Simulation summary

the 2-electron reduction of [AuCl2(H2O)2]⁺ to [AuCl2]⁻ and 2 H2O in aqueous solution was studied in PBE0-D3(BJ)/SMD//B3LYP-D4 with no outer waters and a literature proton hydration energy (remark: the same calculation in ωB97M-V/SMD missed its lab check; the method's mean absolute error on like measurements is 0.38 V), where its standard reduction potential vs SHE equals 1.65 V.
Within PBE0-D3(BJ)/SMD//B3LYP-D4 with 12 explicit outer waters, the aqueous half-reaction [Fe(OH)(H2O)5]²⁺ + e⁻ ⇌ [Fe(OH)(H2O)5]⁺ (remark: the method's mean absolute error on like measurements is 0.19 V) is found to have a standard reduction potential vs SHE of 0.61 V.
Within r2SCAN-D4/SMD//B3LYP-D4 with 12 explicit outer waters, the aqueous half-reaction [Mn(OH)3(H2O)3] + e⁻ ⇌ [Mn(OH)3(H2O)2]⁻ + H2O (remark: the method's mean absolute error on like measurements is 0.30 V) is found to have a standard reduction potential vs SHE of -0.35 V.
the aqueous half-reaction [Ti(OH)(H2O)5]³⁺ + e⁻ ⇌ [Ti(OH)(H2O)5]²⁺ was studied in LC-ωPBE-D3(BJ)/SMD//B3LYP-D4 with no outer waters and a literature proton hydration energy (remark: the same calculation in ωB97M-V/SMD missed its lab check; the method's mean absolute error on like measurements is 0.44 V), where its standard reduction potential vs SHE equals 1.37 V.
the aqueous half-reaction [Mn(H2O)6]³⁺ + e⁻ ⇌ [Mn(H2O)6]²⁺ was studied in ωB97M-V/C-PCM//B3LYP-D4 with no outer waters and a literature proton hydration energy (remark: the same calculation in ωB97M-V/SMD missed its lab check), where its standard reduction potential vs SHE equals 3.27 V.
Within LC-ωPBE-D3(BJ)/SMD//B3LYP-D4 with no outer waters and a literature proton hydration energy, the aqueous half-reaction [Ru(NH3)(H2O)5]³⁺ + e⁻ ⇌ [Ru(NH3)(H2O)5]²⁺ (remark: the same calculation in ωB97M-V/SMD missed its lab check; the method's mean absolute error on like measurements is 0.44 V) is found to have a standard reduction potential vs SHE of 0.65 V.
Within ωB97M-V/SMD//B3LYP-D4 with no outer waters and a literature proton hydration energy, the aqueous half-reaction [Sn(C6H4O2)(OH)2(H2O)2] + 2 e⁻ ⇌ [Sn(C6H4O2)(OH)2]²⁻ + 2 H2O (ligand, in any protonation state: catecholate) (remark: this method missed its lab check; the method's mean absolute error on like measurements is 0.49 V) is found to have a standard reduction potential vs SHE of -0.38 V.
Within ωB97M-V/SMD//B3LYP-D4 with no outer waters and a literature proton hydration energy, the aqueous half-reaction [Sn(C2O4)(OH)2(H2O)2] + 2 e⁻ ⇌ [Sn(C2O4)(OH)2]²⁻ + 2 H2O (ligand, in any protonation state: oxalate) (remark: this method missed its lab check; the method's mean absolute error on like measurements is 0.49 V) is found to have a standard reduction potential vs SHE of -0.03 V.